Simulation summary

[r²SCAN] monoclinic LaLuNb2O8 (lanthanum lutetium niobium oxide) [Cm], biaxial ε_∥ = -2%, (001) plane: minimum optical phonon frequency ω_min at the Γ point (imaginary modes negative) = 73.58 cm^-1, ε_∞ (isotropic average) = 4.831, orientationally averaged refractive index in the long-wavelength limit = 2.198
[GGA-PBEsol] hexagonal intermetallic ScCuIn [P63/mmc]: minimum optical phonon frequency ω_min at the Γ point (imaginary modes negative) = 38.48 cm^-1
[HSE] trigonal MgTlO6Br [P312], same cell size and shape as MgTlO6I: minimum optical phonon frequency ω_min at the Γ point (imaginary modes negative) = 86.10 cm^-1
[r2SCAN+D3(BJ)-ATM] monoclinic CaTa2O6 (calcium tantalum oxide) [C2/m]: minimum optical phonon frequency ω_min at the Γ point (imaginary modes negative) = 118.8 cm^-1, ε_∞ (isotropic average) = 3.725, orientationally averaged refractive index in the long-wavelength limit = 1.930
[PET-OMAD-S (machine-learned potential)] GaB3Sb2As2 [Cm], +2% uniaxial strain along [010]: minimum optical phonon frequency ω_min at the Γ point (imaginary modes negative) = 66.99 cm^-1
[MACE-MPA-0 (machine-learned potential)] monoclinic Ba2BiNbO6 (barium bismuth niobium oxide) [C2/m]: minimum optical phonon frequency ω_min at the Γ point (imaginary modes negative) = 37.95 cm^-1
[r²SCAN] rhombohedral intermetallic Nb2Mo3 [R-3m], pressurized to 6 GPa: minimum optical phonon frequency ω_min at the Γ point (imaginary modes negative) = 207.0 cm^-1
[r²SCAN] CaCrMnP2 [I-4m2] (remark: doubtful: it relaxed to a cell whose proportions differ from the given one's by over 8%): minimum optical phonon frequency ω_min at the Γ point (imaginary modes negative) = 142.9 cm^-1
[PET-OMat-S (machine-learned potential)] tetragonal intermetallic MoCu6Al [P4/mmm]: minimum optical phonon frequency ω_min at the Γ point (imaginary modes negative) = -51.29 cm^-1
[r²SCAN] Ba2CdBi2 [Cmc21]: minimum optical phonon frequency ω_min at the Γ point (imaginary modes negative) = 39.63 cm^-1
[GGA-PBEsol] rhombohedral ordered In0.5Al0.5N [R3m], biaxial ε_∥ = +0.8%, (10-10) plane: minimum optical phonon frequency ω_min at the Γ point (imaginary modes negative) = 138.5 cm^-1, average κ_L at room temperature = 76.72 W/(m·K), lattice thermal conductivity perpendicular to the c axis at room temperature = 85.43 W/(m·K), c-axis κ_lat at room temperature = 59.32 W/(m·K), directionally averaged lattice thermal conductivity at room temperature without isotope scattering = 77.51 W/(m·K)
[PET-OMat-S (machine-learned potential)] hexagonal intermetallic NbRu2 [P63/mmc]: minimum optical phonon frequency ω_min at the Γ point (imaginary modes negative) = -64.64 cm^-1
[MACE-MPA-0 (machine-learned potential)] LaYSbTe [R3m]: minimum optical phonon frequency ω_min at the Γ point (imaginary modes negative) = 96.62 cm^-1
[GGA-PBEsol] rhombohedral RbBaSrO6I [R3]: minimum optical phonon frequency ω_min at the Γ point (imaginary modes negative) = 79.68 cm^-1, ε_∞ (isotropic average) = 3.227, orientationally averaged refractive index in the long-wavelength limit = 1.796, optical birefringence (extraordinary minus ordinary) = -0.070
[r2SCAN+rVV10] Pb3O4 [P21/c]: minimum optical phonon frequency ω_min at the Γ point (imaginary modes negative) = 48.00 cm^-1
[MACE-MPA-0 (machine-learned potential)] rhombohedral ordered HgS0.25Se0.25Te0.5 [R3m], same cell size and shape as Cd4SSeTe2: minimum optical phonon frequency ω_min at the Γ point (imaginary modes negative) = 20.07 cm^-1
[SevenNet-0 (machine-learned potential)] CaPdO3 [P6322]: minimum optical phonon frequency ω_min at the Γ point (imaginary modes negative) = 95.57 cm^-1
[SevenNet-0 (machine-learned potential)] hexagonal intermetallic Ni3Au2Bi [P-6m2]: minimum optical phonon frequency ω_min at the Γ point (imaginary modes negative) = 24.40 cm^-1
[PET-OMat-S (machine-learned potential)] trigonal Sc3N2 (scandium nitride) [P-3m1], under biaxial strain of +1.5% in the (0001) plane, other dimensions fixed: minimum optical phonon frequency ω_min at the Γ point (imaginary modes negative) = 139.5 cm^-1
[GGA-PBEsol] tetragonal ordered BaGe0.5Si0.5N2 [I-4]: minimum optical phonon frequency ω_min at the Γ point (imaginary modes negative) = 108.7 cm^-1, ε_∞ (isotropic average) = 6.282, orientationally averaged refractive index in the long-wavelength limit = 2.506, optical birefringence (extraordinary minus ordinary) = -0.120
[r2SCAN+D3(BJ)] orthorhombic AgRhF4 (silver rhodium fluoride) [Cmmm]: minimum optical phonon frequency ω_min at the Γ point (imaginary modes negative) = -33.23 cm^-1
[PBEsol+U] rhombohedral NiSnF6 (nickel tin fluoride) [R-3], pressurized to 5 GPa: minimum optical phonon frequency ω_min at the Γ point (imaginary modes negative) = 132.4 cm^-1
[r²SCAN] monoclinic BaMgPO4F [C2/c]: minimum optical phonon frequency ω_min at the Γ point (imaginary modes negative) = 34.09 cm^-1, ε_∞ (isotropic average) = 2.698, orientationally averaged refractive index in the long-wavelength limit = 1.643
[N12] AlB2-type VB2, uniaxially strained by +3% along [0001]: minimum optical phonon frequency ω_min at the Γ point (imaginary modes negative) = 480.2 cm^-1